First-principles data

Task: estimate the SevenNet-0 (machine-learned potential) result for FeSrGe (P4/nmm) (remark: not the ground state).
Answer: wavenumber of the lowest-lying optical phonon at the Brillouin zone centre (negative if imaginary) 62.16 cm-1